1. Al4P3As (P3m1), (11-20) surface, 7.8 Å film: MS-PBEl conduction band minimum below the vacuum level 3.7 eV
2. Cs2N3Br (P4/mbm), (100)-oriented surface, 12.5 Å film: GGA-PBEsol conduction band minimum below the vacuum level 1.1 eV
3. InGa3AsSb3 (R3m), (11-20)-oriented surface, 6.5 Å film: GGA-PBEsol conduction band minimum below the vacuum level 4.7 eV
4. AcOBr (P4/nmm), (100)-oriented surface, 10.7 Å film: HSE conduction band minimum below the vacuum level 1.4 eV
5. HgC4N2H4Br2 (C2/m), (100)-oriented surface, 6.0 Å film: MS2 conduction band minimum below the vacuum level 3.7 eV
6. Cs3BP2 (C2/c), (110) surface, 6.6 Å film: GGA-PBEsol conduction band minimum below the vacuum level 1.2 eV
7. Ca2AsI (R-3m), (11-20)-oriented surface, 6.5 Å film: HISS+SOC conduction band minimum below the vacuum level 2.6 eV
8. PtSiS, (100)-oriented slab, about 9 Å thick, with O for the outermost S: r²SCAN conduction band minimum below the vacuum level 4.9 eV